At the r2SCAN+rVV10 level, an S atom (bonded to 2 Si and Ni of the surface) of adsorbed atomic S on clean (010)-oriented NiSi surface (Pnma convention, b shorter than a and c) (coverage = 0.89/nm2) (remark: the thin slab distorts; the surface is metastable, as it has a lower form; a bond of the surface opens) shows a d_min(S_ads–Si_surf) of 2.21 Å, a max. S-Si bond length (adsorbate-substrate) of 2.24 Å, a S–Ni bond length to the surface of 2.35 Å and a Δz above the uppermost heavy atom of the adsorbate-free surface of 1.4 Å.
At the r2SCAN+rVV10 level, an S atom (bonded to 3 Si of the surface) of adsorbed atomic S on bare CoSi2(111), ending in a Si-Co-Si trilayer (coverage 0.91 per nm²) (remark: a bond of the surface opens) shows a d_min(S_ads–Si_surf) of 2.34 Å, a max. S-Si bond length (adsorbate-substrate) of 2.35 Å and a Δz above the uppermost heavy atom of the adsorbate-free surface of 1.2 Å.